Computed values

| Compound | Space group | System | Functional | Remark | Result | measured |
|---|---|---|---|---|---|---|
| In2Al5As7 | R3m, no. 160 | Zn_{In} (site 1 of 2), 1 in 6 | DFT (r2SCAN) | doubtful | total magnetic moment per cell 0.215 μ_B; highest spin moment of any atom 0.030 μ_B | - |
| Cu2ZnCl4 | I-42m | (101) surface, 4.7 Å film | DFT (PBEsol) | - | E_vac − E_VBM 5.66 eV | - |
| SrSiV2O8 (10-10) surface | P-3, no. 147 | 9.2 Å film | PET-OMat-S (machine-learned potential) | - | surface formation energy 0.55 J/m² | - |
| hexagonal germania | - | - | AM05 | - | calculated band gap E_g 3.65 eV | band gap 6.6 eV (hexagonal, quartz type) |